Simulation summary

| formula | symmetry | theory | result |
|---|---|---|---|
| (S12)(CO2) | R-3m | HSE06+D3 | formation energy -0.24 eV per atom |
| K3B2As3 | Cmcm | HSE06 | calculated least direct gap 1.84 eV; density 2.67 g/cm³; energy above competing phases 159 meV/atom |
| BaRh3AgP12 | R-3 | a learned potential, on a structure that the potential relaxed and DFT didn't | volume by a learned potential, on a structure that it relaxed and DFT didn't 16.17 Å³ per atom; formation energy by a learned potential, on a structure that it relaxed and DFT didn't -0.521 eV per atom; energy above rivals by a learned potential, on a structure that it relaxed and DFT didn't 128 meV per atom |
| Sn2O3 | R-3 | r2SCAN+rVV10 | calculated least direct gap 2.95 eV |